First-principles data

Q: What does optB88-vdW give for a neutral Sn self-interstitial in wurtzite SnC (C-rich case, periodic cell with 36 atoms) (remark: doubtful: it includes the strain energy of another functional's geometry)?
A: The formation energy is 7.2 eV.

Q: What does PET-MAD-S 1.6 (machine-learned potential) give for a neutral Pt antisite on the Zn site in Pt2AgZn (Pmmm) (biaxially strained by +1% in the (100) plane (tetragonal {100}), cell of 32 atoms, relative to the elemental phases)?
A: The formation energy is 1.2 eV.

Q: What does PBE+D3 give for a neutral S vacancy (site 1 of 5) in a sheet of In2Ga4SeS5 (36-atom cell, from the pure elements) (remark: doubtful: it includes the strain energy of another functional's geometry)?
A: The formation energy is 3.2 eV.

Task: estimate the PBE result for a neutral Li-on-Pb antisite (next to 13 Li and 1 Pb) in Li7Pb2 (Cmmm) (36-atom cell, Pb-rich).
Answer: formation energy 1.6 eV

Task: estimate the MACE-MPA-0+D3(BJ) (machine-learned potential) result for the neutral Se vacancy (3-fold site) in laitakarite (Bi4Se3) (R-3m) (Se-rich case, periodic cell with 28 atoms).
Answer: formation energy 1.8 eV

Q: What does PBEsol give for a neutral Mn antisite on the Ni site (site 1 of 2) in MnNi3F8 (P2/m) (vs. pure elements, 24 atoms/cell)?
A: The formation energy is -1.8 eV.

Q: What does SevenNet-0 (machine-learned potential) give for a neutral Ga self-interstitial in GaAl3B2As6 (Cm) (vs. pure elements, 36 atoms/cell)?
A: The formation energy is 1.0 eV.

Task: estimate the MACE-MPA-0 (machine-learned potential) result for a neutral O vacancy in CaCl2-type GeO2 (Pnnm) (under -1% of biaxial strain in the (100) plane, 24-atom cell, Ge-rich).
Answer: formation energy 1.9 eV

Q: What does r2SCAN give for neutral interstitial O in NbC (P63/mmc) (Nb-rich case, periodic cell with 36 atoms) (remark: doubtful: it includes the strain energy of another functional's geometry)?
A: The formation energy is 0.9 eV.

Q: What does SevenNet-l3i5+D3(BJ) (machine-learned potential) give for the neutral Te vacancy (site 3 of 3) in BiSb3Se3Te3 (Cm) (vs. pure elements, 30 atoms/cell)?
A: The formation energy is 1.2 eV.

Task: estimate the PBEsol result for a neutral Lu antisite on the Ni site in LuNi2Si2 (I4/mmm) (-1% biaxial (001) strain, 25-atom supercell, elemental reference states).
Answer: formation energy 2.8 eV

Task: estimate the PET-OMat-S (machine-learned potential) result for a neutral Li interstitial in SnSi4C5 (R3m) (30-atom cell, from the pure elements).
Answer: formation energy 1.3 eV